Formula	Symmetry	Functional	Bulk modulus K [GPa]
Ti₅Re₃Ru	I4mm	DFT (r2SCAN)	205